a thermal average over PBEsol's bands (fitted to HSE06's) run on NaTbSe2 [R-3m] finished: electrons' conductivity mass on HSE06's bands = 0.486 mₑ
a thermal average over PBEsol's bands (fitted to HSE06's) run on LiNbO3-type ZnGeO3 [R3c] finished: electrons' conductivity mass on HSE06's bands = 0.277 mₑ
a thermal average over PBEsol's bands (fitted to HSE06's) run on TbZnPO [P4/nmm] finished: electrons' conductivity mass on HSE06's bands = 0.431 mₑ
a thermal average over PBEsol's bands (fitted to HSE06's) run on ZnBeO2 [Pna21], carriers: electrons finished: electrons' conductivity mass on HSE06's bands = 0.404 mₑ
a thermal average over PBEsol's bands (fitted to HSE06's) run on CuZn2GaS4 [I-42m] finished: electrons' conductivity mass on HSE06's bands = 0.213 mₑ
a thermal average over PBEsol's bands (fitted to HSE06's) run on chalcopyrite MgSnAs2 finished: electrons' conductivity mass on HSE06's bands = 0.102 mₑ
a thermal average over PBEsol's bands (fitted to HSE06's) run on CaMg5P4 [P-3m1] finished: electrons' conductivity mass on HSE06's bands = 0.443 mₑ, holes' conductivity mass on HSE06's bands = 0.426 mₑ
a thermal average over PBEsol's bands (fitted to HSE06's) run on Zn2TeSe [I-42d] finished: electrons' conductivity mass on HSE06's bands = 0.131 mₑ
a thermal average over PBEsol's bands (fitted to HSE06's, with spin-orbit coupling) run on FeSi-type RuSi finished: electrons' conductivity mass on HSE06's bands = 2.092 mₑ
a thermal average over PBEsol's bands (fitted to HSE06's) run on Cd3BeS4 [I-42m] finished: electrons' conductivity mass on HSE06's bands = 0.225 mₑ
a thermal average over PBEsol's bands (fitted to HSE06's, with spin-orbit coupling) run on ferroelectric LiNbO3 [R3c] finished: electrons' conductivity mass on HSE06's bands = 1.604 mₑ
a thermal average over PBEsol's bands (fitted to HSE06's) run on Sm2O2S [P-3m1] finished: electrons' conductivity mass on HSE06's bands = 0.649 mₑ, holes' conductivity mass on HSE06's bands = 1.187 mₑ